- LaNi3In6 (space group Pmmn), (001) surface: BEEF-vdW, on RPBE's structures energy of adsorption Ead of hydrogen at the BEEF-vdW level -0.35 eV, E_ads of CO (BEEF-vdW) -1.15 eV, BEEF-vdW adsorption energy difference E_ads(H) − E_ads(CO) 0.80 eV
- MoSi2-type Zr2Pd (space group I4/mmm), (001) face: BEEF-vdW, on RPBE's structures energy of adsorption Ead of hydrogen at the BEEF-vdW level -0.62 eV
- MnNi2 (space group P4/mmm), (113) face, slab: large: BEEF-vdW, on RPBE's structures energy of adsorption Ead of hydrogen at the BEEF-vdW level -0.41 eV, energy of adsorption Ead of nitrogen at the BEEF-vdW level -0.23 eV, ΔE_H* − ΔE_N* from BEEF-vdW -0.18 eV
- ReRu6Ga5 (space group Cmmm), (010) face: BEEF-vdW, on RPBE's structures energy of adsorption Ead of hydrogen at the BEEF-vdW level -0.17 eV, energy of adsorption Ead of sulfur at the BEEF-vdW level -1.33 eV, ΔE_H* − ΔE_S* from BEEF-vdW 1.15 eV
- CsAu4Bi12 (space group Im-3), (100) face: BEEF-vdW, on RPBE's structures (remark: relaxed again to a volume 8% larger than its try's) energy of adsorption Ead of hydrogen at the BEEF-vdW level 0.48 eV, E_ads of CO (BEEF-vdW) -0.17 eV, BEEF-vdW adsorption energy difference E_ads(H) − E_ads(CO) 0.65 eV
- Ti3Se4 (space group P63/m), (11-20) face, slab: large: BEEF-vdW, on RPBE's structures energy of adsorption Ead of hydrogen at the BEEF-vdW level -0.57 eV
- Sc4IrPt2 (space group R-3m), (0001) face: BEEF-vdW, on RPBE's structures energy of adsorption Ead of hydrogen at the BEEF-vdW level -0.08 eV, E_ads of CH3 (BEEF-vdW) 0.35 eV, BEEF-vdW adsorption energy difference E_ads(H) − E_ads(CH3) -0.43 eV
- TiNbBe4 (space group F-43m), (111) face: BEEF-vdW, on RPBE's structures energy of adsorption Ead of hydrogen at the BEEF-vdW level -0.92 eV, E_ads of OH (BEEF-vdW) -1.83 eV, BEEF-vdW adsorption energy difference E_ads(H) − E_ads(OH) 0.91 eV